Task: estimate the DFT (r2SCAN) result for cleavage fracture on a (0001) plane decorated with Ga_Ru substitutional defects in Ru (#194) (3.95 Ga per nm² or 1 per 4 primitive cells of the plane, neutral cell, cut between atomic planes 2.13 Å apart) (remark: not checked against measurements; r2SCAN probably overstates the clean faces' magnetism).
Answer: change in the rigid work of separation per Ga atom (from the pure crystal's) -1.43 eV, peak traction (in rigid separation) 34.1 GPa and relative change in the peak traction (from the pure crystal's) -13.9 %

Q: What does DFT (r2SCAN) give for the H_i-C_Si complex in beta-CSi (3C polytype, charge 0, C3v symmetry, local vibrational mode: the 5th highest of 5, mostly of atoms other than the defect's H and C, in a phonon gap) (remark: its lab check passed, but had no case like this)?
A: The isotope shift of the harmonic wavenumber (D in place of the defect's H) is -13.0 cm-1, the harmonic H/D wavenumber ratio (D in place of the defect's H) is 1.020 and the isotope shift of the harmonic wavenumber (¹³C in place of ¹²C at the defect's C) is -1.0 cm-1.

Q: What does HSE06 on r2SCAN+rVV10 geometries give for zb-ZnO:Na,In with Na on 16.7% and In on 16.7% of cation sites (stress-free, one quasi-random Zn32Na8In8O48 cell) (remark: not checked against measurements)?
A: The energy relative to the wurtzite phase is 9.0 meV per formula unit.

Task: estimate the LAK on r2SCAN geometries result for BAs (F-43m) with Si on 3.12% of the B sites (1.1×10²¹ cm⁻³) (periodic array of neutral dopants, at the undoped r2SCAN lattice, no spin-orbit coupling) (remark: not checked against measurements).
Answer: dopant scattering potential for electrons (rms matrix element times cell volume, between states 0.66 Å⁻¹ apart and 0.01 eV from the band edge) 17 eV Å³

Q: What does r2SCAN+rVV10 give for the band of the N-C stretch of CH2 bonded to C and N (mixed with the C-C stretch of CH3 bonded to C; the lower in wavenumber of 2 such; 2 modes per cell) at the reacting site after the step Hf(NEtMe)4 → Hf(NEtMe)3* + NEtMe* on bare Si(100), with buckled dimers (p(2×2)) (1.2 nm² cell) (remark: not checked against measurements; the product may have lower forms)?
A: The infrared intensity (per cell, field normal to the surface) is 6.1 km/mol.

Task: estimate the r2SCAN+rVV10 result for the reaction O-H* + SiH2(NEt2)2 → O-SiH2(NEt2)* + HNEt2 (first ligand exchange) on hydroxylated m-HfO2(-111) surface bearing 2.3 terminal and 2.3 bridging OH plus 2.3 H2O per nm² (1.31 nm² cell) (remark: this method missed its lab check on barriers; a lower path may exist; other bonds change too).
Answer: reverse barrier (from an intermediate) 1.48 eV

Q: What does HSE06 band edges on the r2SCAN+rVV10 line-up give for the Pt(111)/Pca2_1-Hf0.5Zr0.5O2(111)/Pt(111) junction in short circuit (6 cation planes thick, ordered alloy, fcc Pt strained to fit the film, abrupt single-domain model, polarization counted from cubic fluorite, with Al in place of all the outermost cations and 1/2 O removed for each outermost cation at its top interface, polarized toward the top interface) (remark: this method missed its lab check; an electrode reconstructed)?
A: The electron barrier (interface that the polarization points away from) is 2.86 eV, the electron barrier (interface that the polarization points toward) is 3.32 eV, the hole barrier (interface that the polarization points away from) is 2.90 eV and the hole barrier (interface that the polarization points toward) is 2.44 eV.

Q: What does DFT (r2SCAN) give for B on Ga's site next to Mn on Ga's site in wurtzite GaN (P63mc) (charge +2, Cs symmetry, local vibrational mode: the 3rd highest of 8 found about its light atoms, mostly of atoms other than the defect's B)?
A: The share of the mode's kinetic energy (on an N 1.53 Å from the defect's B, the highest in share of 3 such) is 0.29, the share of the mode's kinetic energy (on an N 1.53 Å from the defect's B, the 2nd highest in share of 3 such) is 0.28, the share of the mode's kinetic energy (on an N 1.53 Å from the defect's B, the 3rd highest in share of 3 such) is 0.27 and the share of the mode's kinetic energy (on a nearby N) is 0.07.